Simulation summary

Task: estimate the ωB97M-V/SMD//B3LYP-D4 with no outer waters result for the reaction [Zr(OH)2(H2O)6]²⁺ + C2H4O2 ⇌ [Zr(C2H3O2)(OH)(H2O)6]²⁺ + H2O in aqueous solution (ligand, in any protonation state: acetate) (remark: not checked against measurements, and ωB97M-V/SMD's mean absolute error on binding constants is 8.1 log units).
Answer: base-10 logarithm of the equilibrium constant at 25 °C 1.3 and standard reaction Gibbs energy at 25 °C -7.5 kJ/mol